Calculated properties

1. TiMoGe4 (C2/m), neutral vacant Mo site (Vac_Mo), 36-atom cell: r²SCAN D(E) averaged from about 0.4 eV below to about 0.4 eV above EF 0.456 states/eV per atom
2. Ag2AlTe3 (Cc): DFT-LDA D(E) averaged from about 0.4 eV below to about 0.4 eV above EF 0.492 states/eV per atom
3. RbBeCl3 (C2/m), neutral vacant Cl site (Vac_Cl) (4-fold site), 30-atom cell: r²SCAN total spin magnetic moment of the cell 1 μB, maximum site-projected spin moment 0.191 μB
4. BaZrSiO5 (C2/c), neutral interstitial H atom (H_i), 32-atom cell, from the pure elements: r²SCAN E_form 2.51 eV
5. Ga4AlPSb4 (Imm2): GGA-PBEsol θD^el 282.0 K
6. Ti6TlSnC2 (Fm-3m): r²SCAN bulk modulus B0 158 GPa
7. LiZnCl3 (C2/m), 2D sheet, 2 layers: r2SCAN+D4 ionization energy 8.17 eV
8. TiTa4W5 (110) surface (P4/mmm), 9.0 Å film: r²SCAN average nearest-neighbor distance 2.717 Å, vertical distance between the film's topmost and bottommost nuclei 6.775 Å, minimum distance between any two atoms 2.657 Å
9. LaIrAl3 (I4mm), Zr dopant on a La site (Zr_La), 1 in 5: PET-OMat-S (machine-learned potential) ΔE_sub 1.09 eV
10. ordered CdS0.375Se0.625 (P3m1), neutral vacant Cd site (Vac_Cd) (site 5 of 8), 48-atom cell, from the pure elements: r2SCAN+D3(BJ)-ATM (remark: doubtful: it includes the strain energy of another functional's geometry) E_form 4.05 eV
11. Ta2WMn, (100) thin film, about 9 Å thick ({110} on the underlying cubic axes): v2-sregTM vacuum work function 4.77 eV
12. InBiS2 (P21/m), (010) surface, 11.1 Å film: r2SCAN+SOC calculated Eg 0.63 eV
13. Pb2SnSTe2 (P3m1): HSE calculated Eg 0.75 eV
14. V2MoAu (P4/mmm), Hg dopant on an Au site (Hg_Au), 1 in 8: vdW-DF3-opt2 D(E) averaged from about 0.4 eV below to about 0.4 eV above EF 1.094 states/eV per atom
15. In2Al4P3Sb3 (P3m1), Zn dopant on an In site (Zn_In) (next to 3 P and 1 Sb), 1 in 8: r²SCAN (remark: doubtful: the moment doesn't fit the electron count, so bands are partly filled on this k-mesh) total spin magnetic moment of the cell 0.556 μB, maximum site-projected spin moment 0.078 μB
16. ScZr2P (Cmcm), B dopant on a P site (B_P), 1 in 6: PET-MAD-S 1.6 (machine-learned potential) ΔE_sub 2.71 eV